{"formula": "TMS-functionalized amorphous SiO₂ with 2.1 O-TMS groups/nm² and 2.1 OH groups/nm²", "case": "etch step (*O)3Si(OH) + HF(g) + HF(g) → (*O)3SiF + HF(g) + H2O(g) (HF replacing OH, with a second HF as the proton's relay), Si center with Si-O distances of 1.60, 1.61, 1.62 and 1.65 Å before reaction, 1.62 Å bond cleaved, 1.45 nm² simulation cell", "xc": "HSE06-D3(BJ)//r2SCAN+rVV10", "remark": "r2SCAN+rVV10 missed its lab check on barriers; one patch of a glass that a learned potential made; one site of one small amorphous model", "E_a (from the adsorbed state) [eV]": 1.03, "energy of the transition state with respect to the infinitely separated reactants [eV]": 0.02, "reverse barrier from the adsorbed products [eV]": 0.93, "maximum energy increase from any state to any later state along the reaction path, counting desorption [eV]": 1.03}
{"formula": "Ge(100)-(2×1), with one Br on each dimer atom", "case": "etch step (*Ge)2GeBr2 + H2O(g) → (*Ge)GeBr2(OH) + *GeH (H2O breaking the Ge-Ge back bond; once the site has reacted with 1 Br2), 1.28 nm² cell", "xc": "rev-vdW-DF2//r2SCAN+rVV10", "remark": "r2SCAN+rVV10 missed its lab check on barriers; a higher saddle may lie on the way; includes the strain of a crowded layer; one ligand starts as a bridge to another atom; other bonds change too; the saddle covers only a later part of the step", "E_a (from the adsorbed state) [eV]": 0.68, "energy of the transition state with respect to the infinitely separated reactants [eV]": 0.40, "overall E_a (max. rise from any state to a later state) [eV]": 0.68}